Crystal  Space group  Functional  Result
monoclinic Mg<sub>2</sub>Ag<sub>3</sub>  C2/m, #12  r2SCAN  resistivity times mean free path along worst axis 11.0 ×10⁻¹⁶ Ω m²
trigonal Mo(PO<sub>4</sub>)<sub>2</sub>  P-3m1, #164  r2SCAN+rVV10  distance to the next valence band 0.00 eV
monoclinic Ag<sub>2</sub>CuGaF<sub>6</sub>  P2<sub>1</sub>/c, #14  r2SCAN  electrons per atom (filled shells, Ag 4d) 10; band centre from the Fermi level (filled shells, Ag 4d) -3.25 eV; electrons per atom (filled shells, Cu 3d) 9.8; band centre from the Fermi level (filled shells, Cu 3d) -0.83 eV; electrons per atom (filled shells, Ga 4s) 0.4; band centre from the Fermi level (filled shells, Ga 4s) -9.76 eV
orthorhombic Sc<sub>3</sub>Ir<sub>2</sub>Cu  Cmmm, #65  r2SCAN  shear modulus 60.5 GPa; Young's modulus 160 GPa; Poisson ratio 0.32; density 9.66 g/cm³; hydrostatic bulk modulus 146 GPa; universal anisotropy index 0.46
orthorhombic BaAg<sub>2</sub>GaSe<sub>4</sub>  I222, #23  r2SCAN+rVV10  electrons per atom (filled shells, Ag 4d) 9.8; band centre from the Fermi level (filled shells, Ag 4d) -3.88 eV; electrons per atom (filled shells, Ba 5p) 6.0; band centre from the Fermi level (filled shells, Ba 5p) -12.36 eV; electrons per atom (filled shells, Ga 4s) 1.0; band centre from the Fermi level (filled shells, Ga 4s) -7.41 eV
CaCoSi2  P21/m  r2SCAN  colour CIELAB (L*) 73; colour CIELAB (a*) 0.00; colour CIELAB (b*) 5; colour CIELAB (C*) 5
orthorhombic Sc<sub>2</sub>NiPtGa<sub>4</sub>  Amm2, #38  r2SCAN  unscreened plasma energy of free electrons 4.07 eV; least unscreened plasma energy over polarisations 3.24 eV; lowest plasmon 14.75 eV; sunlight absorbed by an opaque piece 45 %; daylight through a 10 nm film 24 %; width of hyperbolic range 0.00 eV
rhombohedral Sc<sub>4</sub>PdAgZn<sub>2</sub>  R-3m, #166  r2SCAN  field gradient Vzz (Zn) 0.16 ×10²¹ V/m²; field gradient's asymmetry (Zn) 0.00; quadrupole coupling size (Zn) 0.483 MHz; highest NQR line (Zn) 0.145 MHz
monoclinic Na<sub>2</sub>CeTbSe<sub>4</sub>  P2/m, #10  r2SCAN+rVV10  net moment without the 4f moments of Tb 1 μB per formula unit; magnetisation without the 4f moments of Tb 0.055 T
tetragonal Ba<sub>2</sub>InBi<sub>2</sub>  P4/mbm, #127  r2SCAN+rVV10  reflectance (450 nm) 45 %; reflectance (550 nm) 42 %; reflectance (633 nm) 40 %; reflectance (650 nm) 41 %
monoclinic GeSeF  C2/m, #12  r2SCAN+rVV10  bulk modulus 16 GPa
monoclinic Ca<sub>2</sub>Au<sub>2</sub>Ga  C2/m, #12  r2SCAN  plasma frequency 3.36 eV; rms Fermi velocity 4.04 ×10⁵ m/s; resistivity times mean free path 19.4 ×10⁻¹⁶ Ω m²; lowest plasma frequency 2.55 eV; highest plasma frequency 4.02 eV; resistivity times mean free path along best axis 14.2 ×10⁻¹⁶ Ω m²
RhPt14Sb  Cmmm  r2SCAN  energy of formation -0.05 eV per atom
barium tin fluoride BaSnF4  Cmcm  r2SCAN  hole density of states mass 4.4 m_e; effective density of valence states at 300 K 2.3e+20 per cm³; distance to the next valence band 0.37 eV
triclinic C<sub>15</sub>H<sub>14</sub>CoN<sub>2</sub>O<sub>4</sub>  P-1, #2  r2SCAN+rVV10  electron mass (at 3° from [101]) 1.2 m_e; electron mass (at 12° from [10−1]) 9.2 m_e; electron mass (at 12° from the normal to the ac plane) 47 m_e
triclinic C<sub>8</sub>H<sub>10</sub>MnN<sub>12</sub>  P-1, #2  r2SCAN+rVV10  energy of formation 0.01 eV per atom